crystal, symmetry, case, experimental value, functional, result
B₄As₃P, P4̄3m, -, -, DFT (LDA), shear modulus (VRH average) 141.2 GPa; polycrystalline Young's modulus (Hill) 325.1 GPa; elastic tensor component C11 306.0 GPa; elastic tensor component C12 80.15 GPa; elastic tensor component C44 163.9 GPa
PtCr, P4/mmm, -, -, DFT (r2SCAN), magnetization M 0.00 μ_B/atom
MgHg2Zn2Te5, R3m, R3m order with 36% unlike pairs, -, PET-OMat-S (machine-learned potential), shear modulus (VRH average) 15.05 GPa; polycrystalline Young's modulus (Hill) 39.67 GPa; elastic tensor component C11 59.53 GPa; elastic tensor component C12 26.07 GPa; elastic tensor component C13 22.45 GPa; elastic tensor component C33 66.05 GPa
NaCl, R3m, -1.5% biaxial strain in the (11-20) plane, "unstrained NaCl (halite, Fm-3m): density 2150 kg/m³", DFT (r2SCAN), a 4.384 Å; unit-cell parameter c 40.81 Å; D_calc 1.683 g/cm³; average nearest-neighbor distance ⟨d_NN⟩ 2.657 Å; shortest Cl nearest-neighbour distance 2.647 Å; maximum first-shell bond length around chlorine 2.688 Å
Sn₂Sb₂Te₃S₂, Cm, ε_biax = -4.5% in the (100) plane, -, DFT (r2SCAN), cell volume per atom 29.4 A^3/atom
SnFeTh₂N₂As₂, P4̄m2, -, -, DFT-PBEsol, magnetization M 0.24 μ_B/atom
HgMg₅S₄Se₂, P3m1, ε_biax = -3% in the (112̄0) plane, -, MACE-MPA-0 (machine-learned potential), "energy difference ΔE with respect to the unstrained lattice 9.011 meV atom⁻¹; average in-plane normal stress (+ tensile, − compressive) -1.823 GPa"
PbIBr₂, C2/m, -, -, rev-vdW-DF2, E_form -0.57 eV atom⁻¹
Co₄Ir, C2/m, -, -, PBEsol+DMFT, largest long-lived d-shell local moment in the paramagnetic state 0.626 μ_B; largest unscreened (instantaneous) d-shell local moment 1.588 μ_B; m*/m_band 1.891
Pb2RuTaO6, P4/mmm, -2% biaxial strain in the (110) plane, -, AM05, theoretical band-gap energy 0.00 eV
Ti₂YLiO₆, R3, under uniaxial strain of +1% in the [112̄0] direction, -, PET-MAD-S 1.6 (machine-learned potential), cell volume per atom 10.9 A^3/atom
SnNiNa₂O₄, P2/m, moments aligned in the same direction, -, DFT (r2SCAN), magnetization M 0.25 μ_B/atom
BaSrSbI, R3m, -, -, DFT-PBEsol, softest optical mode frequency at q = 0 (negative if unstable) 54.19 cm⁻¹
MgLa3N, Pmmm, -, -, DFT (r2SCAN), electronic density of states near the Fermi level (within about 0.2 eV) 0.971 states/eV per atom; shear modulus (VRH average) 24.00 GPa; polycrystalline Young's modulus (Hill) 60.70 GPa; VRH Poisson's ratio 0.265; polycrystalline longitudinal sound velocity 3.737 km/s; shear sound speed (polycrystalline) 2.114 km/s
AuAg₂RbS₂, C2/c, -, -, hybrid DFT (HSE06), total energy with respect to the C2/m configuration with 67% unlike-atom pairs 0.437 meV atom⁻¹
Ga₂Au₂Pd₃, C2/m, -, -, HISS, theoretical band-gap energy 0.00 eV